At the DFT (r2SCAN) level, V5Al (#12) shows an average of the 14 shortest interatomic distances from the V site of 2.780 Å.